First-principles data

Q: What does PBE0-D3(BJ)//ωB97X-D3(BJ) give for gaseous Mo(MeCp)(CO) (name: carbonyl(methylcyclopentadienyl)molybdenum) (remark: a ground state's spin is unsure)?
A: The electronic energy of the sextet relative to the doublet is 0.09 eV and the E$_{el}$(quartet) − E$_{el}$(doublet) is 0.29 eV.

Task: estimate the r2SCAN-D4//ωB97X-D3(BJ) result for gaseous MoCpMe⁻ (doublet, anion of: (cyclopentadienyl)(methyl)molybdenum).
Answer: electronic energy of the sextet relative to the doublet -0.01 eV and E$_{el}$(quartet) − E$_{el}$(doublet) 0.28 eV